Calculated properties

Calculations on a C atom (in C12H9Co2O6; bonded to O and Co, and to N of the surface; one of 2 alike) of reacted dicobalt hexacarbonyl tert-butylacetylene (split into C12H9Co2O6 (on N and Si) and H (on N)) on pristine β-Si<sub>3</sub>N<sub>4</sub>(0001) (adsorption density 0.67 nm⁻²) with r2SCAN ΔSCF on r2SCAN+rVV10 geometries (remark: its lab check passed, but had no case like this; the surface is metastable, as it has a lower form; other products may be lower; less sure, as electrons probably drifted into a level that the hole pulls down) yield a BE(C 1s) relative to E<sub>vac</sub> of the surface prior to adsorption (single-line experimental calibration) of 292.26 eV. Calculations on a shorted FeCAP made of (001)-oriented Pca21 ZrO<sub>2</sub> and Cu(111) electrodes (film: 8 cation layers, single domain, electrodes: FCC Cu strained to film, interfaces: abrupt, polarization reference: cubic fluorite) with LDA on r2SCAN+rVV10 geometries (remark: not checked against measurements) yield a normal component of the electric field within the film (negative if directed against the polarisation) of 3.7 MV/cm. Calculations on SiFI* → SiI* + F* on the Si-terminated Mo<sub>5</sub>Si<sub>3</sub>(110) surface with RPBE//rev-vdW-DF2 yield an activation energy (E<sub>a</sub>) relative to the adsorbed reactant state of 0.84 eV. With BEEF-vdW on rev-vdW-DF2 geometries, we obtain for an ordered monolayer of the sulfonic acid C8H18O3S (R-SO3H → RSO3* + H*, R = octyl, H* on a surface anion) on bare SnO<sub>2</sub>(110) in the rutile structure (remark: not checked against measurements; sensitive to the slab's thickness; a small difference, which magnifies errors; at one density or more, not every molecule is bonded to the surface) a reaction energy per additional molecule as coverage goes from 3.11 to 4.66 nm⁻² (negative if favourable) of -1.0 eV. With harmonic transition-state theory on r2SCAN+rVV10//rev-vdW-DF2, we obtain for the decomposition of CoH(PF<sub>3</sub>)<sub>4</sub>* to Co(PF<sub>3</sub>)<sub>4</sub>* + H* on the Co/Si termination of CoSi(100) in the presence of preadsorbed cobalt (20.5 atoms/nm²) (A = 1.56 nm²) (remark: the same calculation in rev-vdW-DF2 missed its lab check on clean surfaces' barriers; the energy of spin polarization is rev-vdW-DF2's; it may split as it lands; the slab's lower magnetic state isn't used; may be too fast, as any rise to the separated fragments isn't counted) a log10(k<sub>f</sub>/s⁻¹) at 200 °C of 10.2, a log10(k<sub>f</sub>/s⁻¹) at 300 °C of 10.7 and a log10(k<sub>f</sub>/s⁻¹) at 400 °C of 11.0. With r2SCAN+rVV10, we obtain for the reaction Si-O + CH3OH → Si-OCH3 + H-O of one molecule with one Si-O bond in organosilicate glass (SiCOH) in porous form (methyl:Si = 2:3, cell formula Si<sub>27</sub>C<sub>18</sub>O<sub>45</sub>H<sub>54</sub>) (transition state of attack on Si bonded to 3 O and 1 C at one representative 1.62 Å bond, displacing O bonded to 2 Si at 150° to that bond) (remark: the glass is a bond-switching model) an imaginary frequency (rest of the glass fixed) of 551 cm⁻¹, a Si···O separation of the attacked centre and the leaving atom of 1.97 Å, an interatomic distance from the attacked Si center to the O of the reacting molecule of 1.82 Å, an interatomic distance between the reacting molecule's O and the migrating H of 1.12 Å and an interatomic distance between the departing O and the migrating H of 1.29 Å. Calculations on CH<sub>3</sub> adsorbed on Al-terminated Al<sub>3</sub>Ta(110) precovered with 5.7 I per nm² (A = 1.4 nm²) with rev-vdW-DF2 (remark: the layer rearranges into a higher form than its reference, and a lower one may exist) yield a minimum bond length from adsorbed-species carbon to surface aluminum of 2.00 Å and an internal C-H bond length of the adsorbate of 1.10 Å. With LAK on r2SCAN geometries, we obtain for nitrogen-doped CdTe (F-43m) with a dopant concentration of 4.5×10²⁰ atoms/cm³ (3.12% of the tellurium replaced) (neutral dopants in a periodic supercell, lattice constants fixed at the undoped r2SCAN+rVV10 values, without SOC) (remark: the same calculation in HSE06 missed its lab check) an optical band gap widening of -0.004 eV, a hole optical mass of 0.661 m_0 and an unscreened plasma frequency of 0.970 eV. Calculations on a surface F atom (bonded to 2 Hf; 3.1 Å below the adsorbate-free surface's top heavy atom) beside intact adsorbed SiMe3(OMe) on monoclinic HfO<sub>2</sub>(-111) fluorinated to 18.3 F atoms/nm² (adsorption density 0.76 nm⁻²) with PBEsol ΔSCF on r2SCAN+rVV10 geometries (remark: its lab check passed, but had no case like this; the surface is metastable, as it has a lower form; a bond of the surface opens) yield a BE(F 1s) relative to E<sub>vac</sub> of the surface prior to adsorption (single-line experimental calibration) of 693.14 eV. With r2SCAN on HSE06 geometries, we obtain for Ir on Ti's site in rutile TiO2 [P42/mnm] (charge +3, spin 1, about D2h symmetry, nucleus: Ti with 6 O at 1.84 to 2.10 Å, 3.08 Å from the atom with the most spin, mean of 2 alike) (remark: hardly checked against measurements for such a metal; the ground state is unsure; in a test radical the isotropic part was over 25% off the all-electron value) a ⁴⁷Ti isotropic hyperfine coupling constant of -5.59 MHz and an A<sub>dip</sub>(⁴⁷Ti) (A∥ = A<sub>iso</sub> + 2A_dip) of -1.09 MHz. Calculations on the intermediate in the aqueous cleavage of the Ga-Sb bond of GaCl2(H2O)-SbH2 (a cluster model of GaSb) by OH⁻ (3 further explicit waters, etchant at 1 mol/L, hydrolysis; at this point: with the bond broken and no new group other than water on the metal) with B3LYP-D4/C-PCM yield a Ga–Sb distance to the leaving group of 4.543 Å. With r²SCAN, we obtain for silicon-site gold in zinc-blende Ge<sub>0.5</sub>Si<sub>0.5</sub> [F-43m] (ordered model, q = +1) (remark: rough, as its electronic state depends on the k-points; sensitive to a small gap between the defect's levels) an on-site force constant of Au along the softest direction of 7.1 eV/Å², an intermediate principal value of the onsite force-constant tensor Φ<sub>ii</sub> of the gold atom of 7.1 eV/Å² and an on-site IFC of Au (stiffest axis) of 12.4 eV/Å². With HSE06 on r2SCAN geometries, we obtain for an O atom (bonded to 2 Ga and 1 Zn; 2.12 Å from the defect) at an O vacancy holding one H (charge +1; as H on metal; the missing O was bonded to 2 Ga and 1 Zn; nearest metals Ga at 1.8 Å, Zn at 2.0 Å, Ga at 2.8 Å, Zn at 3.3 Å and Ga at 3.5 Å) in amorphous mixed oxide of indium, gallium and zinc in the atomic proportions 1:3:2 (remark: such values missed their lab check; a learned potential made the glass; includes a lasting rearrangement of the glass) a ¹⁷O quadrupole coupling constant (C_Q) of 5.35 MHz. Calculations on an O atom (bonded to 4 Zn; 3.78 Å from the defect) at interstitial H (charge +1; as a hydroxyl; nearest metals Zn at 2.2 Å, Ga at 2.5 Å, Zn at 2.5 Å, Zn at 2.9 Å and Ga at 3.0 Å) in amorphous ternary oxide containing gallium and zinc in a mole ratio of 1 to 2 with r²SCAN (remark: not checked against measurements; a learned potential made the glass; without the cell's charged background, about 0.2 eV higher per unit of positive charge; with the core hole its sign may differ) yield an O 1s BE shift (initial state only) vs. mean O BE of the defect-free film of -0.31 eV and an O 1s BE shift (initial state only, same atom, defective minus pristine) of 0.03 eV. With binary-encounter-Bethe (BEB) theory on G0W0 levels//ωB97X-D3(BJ), we obtain for gaseous TiCpCl (name: chloro(cyclopentadienyl)titanium) (remark: not checked against measurements) a maximum total ionisation cross section by electron impact of 19.4 Å² and an electron kinetic energy at the ionisation cross-section peak (E<sub>peak</sub>) of 71 eV. With PBEsol on HSE06 geometries, we obtain for a pair made of gallium-site beryllium and gallium-site indium in monoclinic gallium sesquioxide (charge +1, spin 1, on the Ga site with 4 O at a mean 1.84 Å and the Ga site with 6 O at a mean 2.00 Å, about C1 symmetry, nucleus: Ga with 6 O at 1.91 to 2.11 Å, 4.19 Å from the atom with the most spin) a N↑ − N↓ in the atom's Voronoi cell of -0.004 electrons.